CoPdSb2 in P-3m1 was studied in r²SCAN, where its density of electronic states g(E) within roughly 0.2 eV on either side of the Fermi level equals 0.571 states/eV per atom and its average electron speed at the Fermi level equals 5.321 10⁵ m/s. Cu substituting for Ni (next to 3 Fe and 9 Ni) in Fe3Co3Ni4 in P3m1 (6.25% Cu) was studied in r²SCAN (remark: doubtful: differences from other cells or methods may come from unequal k-meshes, smearings or other settings), where its total magnetic moment per cell equals 64.4 Bohr magnetons and its largest local spin magnetic moment μ_spin equals 2.773 Bohr magnetons.